Computed values

At the r2SCAN+U level, Ba3Fe2Ga2Al2O12 in P21 shows an electron effective mass for density of states calculations of 27 m_0, an effective DOS N_c (T = 300 K) of 3.5e+21 cm⁻³, an energy difference from the first conduction band to the next with the same spin of 0.00 eV, a hole effective mass m_h* of 14 m_0, a density of states effective mass of holes of 11 m_0 and a 300 K effective density of valence-band states N_V of 9.1e+20 cm⁻³.
According to r2SCAN+rVV10, Na3Sr2EuBiSb2 in Amm2 has an electron effective mass for density of states calculations of 0.21 m_0, an effective DOS N_c (T = 300 K) of 2.5e+18 cm⁻³, an energy difference from the first conduction band to the next with the same spin of 0.32 eV, an energy separation to the opposite-spin conduction band minimum of 0.25 eV, a hole effective mass m_h* of 10 m_0 and a density of states effective mass of holes of 5.6 m_0.
According to DFT-r2SCAN, K3Y(PO4)2 in P-3m1 has an electron effective mass for density of states calculations of 0.50 m_0, an effective DOS N_c (T = 300 K) of 9e+18 cm⁻³, a CB1–CB2 separation of 0.11 eV, a hole effective mass m_h* of 7.3 m_0, a density of states effective mass of holes of 15 m_0 and a 300 K effective density of valence-band states N_V of 1.4e+21 cm⁻³.
At the r2SCAN+rVV10 level, Ca3SbP in Cmcm shows an electron effective mass for density of states calculations of 0.53 m_0, an effective DOS N_c (T = 300 K) of 9.7e+18 cm⁻³, a CB1–CB2 separation of 0.87 eV, a hole effective mass m_h* of 0.51 m_0, a density of states effective mass of holes of 2.8 m_0 and a 300 K effective density of valence-band states N_V of 1.2e+20 cm⁻³.
According to DFT-r2SCAN, CuZnRhF6 in P42nm has an electron effective mass for density of states calculations of 3.2 m_0, an effective DOS N_c (T = 300 K) of 1.4e+20 cm⁻³, a CB1–CB2 separation of 0.00 eV, a hole effective mass m_h* of 40 m_0, a density of states effective mass of holes of 40 m_0 and a 300 K effective density of valence-band states N_V of 6.3e+21 cm⁻³.
At the DFT-r2SCAN level, K2Ti(BO3)2 in R-3m shows an electron effective mass for density of states calculations of 1.8 m_0, an effective DOS N_c (T = 300 K) of 6e+19 cm⁻³, a CB1–CB2 separation of 0.45 eV, a hole effective mass m_h* of 1.7 m_0, a density of states effective mass of holes of 2.8 m_0 and a 300 K effective density of valence-band states N_V of 1.2e+20 cm⁻³.
At the DFT-r2SCAN level, CsPbNpO6 in Imma shows an electron effective mass for density of states calculations of 28 m_0, an effective DOS N_c (T = 300 K) of 3.7e+21 cm⁻³, a CB1–CB2 separation of 0.00 eV, a hole effective mass m_h* of 2.5 m_0, a density of states effective mass of holes of 2.7 m_0 and a 300 K effective density of valence-band states N_V of 1.1e+20 cm⁻³.
At the DFT-r2SCAN level, Na3PS3 in P213 shows an electron effective mass for density of states calculations of 5.7 m_0, an effective DOS N_c (T = 300 K) of 3.4e+20 cm⁻³, a CB1–CB2 separation of 0.00 eV, a hole effective mass m_h* of 9.0 m_0, a density of states effective mass of holes of 16 m_0 and a 300 K effective density of valence-band states N_V of 1.5e+21 cm⁻³.